Computed values

GW (G0W0@PBE) gives Ag2CO3 (P2_1/m) (-1.6% [010] uniaxial strain) a theoretical direct band gap of 2.535 eV.
DFT (PBEsol) predicts that Li2MnFeO4 (P2) (-1.5% biaxial strain in the (001) plane, other dimensions held) has a largest local magnetic moment (spin contribution) of 3.653 Bohr magnetons.